Calculated properties

Within WC, ordered NbAs₀.₅P₀.₅ (space group Imm2, #44) (remark: doubtful) is found to have a DOS near EF (about ±0.2 eV) of 0.177 states/eV per atom and an average electron speed at the Fermi level of 3.093 10⁵ m/s. A freestanding sheet of VSnSe₄ (vanadium tin selenide) (space group P2/m, #10) (2 layers thick) was studied in rev-vdW-DF2, where its DOS near EF (about ±0.2 eV) equals 0.443 states/eV per atom, its near-EF spin polarization equals 1.46 % and its maximum spin magnetic moment on a single atom equals 0.363 μB. Within PBE, a slab model of the (001) surface of intermetallic FeCo₃ (~8 Å thick ({111} of the parent cubic lattice), outermost Fe replaced by Mn) is found to have a DOS near EF (about ±0.2 eV) of 1.230 states/eV per atom, a near-EF spin polarization of -34.13 % and a maximum spin magnetic moment on a single atom of 2.809 μB. Within AM05, theta-CuAl₂ is found to have a DOS near EF (about ±0.2 eV) of 0.330 states/eV per atom. The (100) surface of RhNiAs (rhodium nickel arsenide) (space group P4/nmm, #129) (3.6 Å thick film) was studied in r²SCAN, where its DOS near EF (about ±0.2 eV) equals 0.757 states/eV per atom. Within r²SCAN, the (112̄0) surface of NbSiC₂ (space group P3m1, #156) (8.0 Å thick film) is found to have a DOS near EF (about ±0.2 eV) of 0.274 states/eV per atom. A (001) film of ScN (about 14 Å thick, with Ti for the outermost Sc) was studied in PBEsol, where its DOS near EF (about ±0.2 eV) equals 0.314 states/eV per atom and its maximum spin magnetic moment on a single atom equals 0.000 μB. The (100) surface of intermetallic Pt₂CuAl₆ (space group I4/mmm, #139) (6.2 Å thick film) was studied in PBE (remark: doubtful), where its DOS near EF (about ±0.2 eV) equals 0.456 states/eV per atom. Within PBEsol, the (100) surface of BaAgNiP₂ (barium silver nickel phosphide) (space group I4̄m2, #119) (6.2 Å thick film) is found to have a DOS near EF (about ±0.2 eV) of 0.585 states/eV per atom. Within LDA, the (110) surface of B2 FeTi (8.2 Å thick film) is found to have a DOS near EF (about ±0.2 eV) of 0.994 states/eV per atom. A slab model of the (001) surface of CrP (chromium phosphide) (thickness ≈ 9 Å, As substituted for the outermost P) was studied in PBEsol, where its DOS near EF (about ±0.2 eV) equals 0.784 states/eV per atom, its near-EF spin polarization equals -4.30 % and its maximum spin magnetic moment on a single atom equals 1.715 μB. Within PBEsol, the (112̄0) surface of intermetallic AlCo (space group P6̄m2, #187) (4.1 Å thick film) is found to have a DOS near EF (about ±0.2 eV) of 1.300 states/eV per atom, a near-EF spin polarization of -52.13 % and a maximum spin magnetic moment on a single atom of 1.067 μB.